Fe2WO6 (space group Pbcn) by HSE06 → calculated band gap 2.97 eV
ordered Mg$_{0.25}$Zn$_{0.75}$Se (space group I$\bar{4}$2m) by an optimally tuned hybrid (PBE-based, with a spin-orbit correction) → calculated excess of the least direct gap over the band gap, by the optimally tuned hybrid 0.00 eV
HfZr$_{5}$N$_{5}$ (space group C2/m), Co interstitial (Co$_{i}$) by r²SCAN → binding energy of one added Co atom -1.89 eV, volume that one added Co atom takes up 9.9 Å³, change of the cell's net moment with one Co atom added 0.00 μB
orthorhombic ZnSnN$_{2}$ (space group Pna2$_{1}$), temperature: 300, doping: 20 by r2SCAN's bands with HSE06's correction to the gap (with spin-orbit coupling) → calculated band gap with spin-orbit coupling, negative for an overlap 1.34 eV
Ti2In2C (space group P-3m1), (0001) surface by r²SCAN → work function 4.14 eV
WFe2B4 (space group Immm) by r²SCAN → volume 8.4 Å³ per atom
LaCoNi$_{4}$ (space group Cmmm), (110)-oriented surface by RPBE → adsorption energy of H by RPBE -0.74 eV
Ag$_{3}$SiSe$_{4}$ (space group I$\bar{4}$2m) by r2SCAN+rVV10 → shear modulus 9 GPa, Young's modulus 26 GPa
ordered As$_{2}$Te$_{0.75}$S$_{2.25}$ (space group P$\bar{1}$) by HSE06+D3 → volume 22.4 Å³ per atom
Sn$_{24}$Ge$_{7}$O$_{37}$(CO$_{3}$) (space group P1), spin-unpolarized by r2SCANh → volume 16.7 Å³ per atom
Mg$_{3}$MoO$_{6}$ (space group R$\bar{3}$), (12$\bar{3}$2)-oriented surface by r²SCAN (remark: perhaps lowered by a distortion) → surface energy 1.04 J/m²
CsCl-type GdZn by r²SCAN → bulk modulus 61 GPa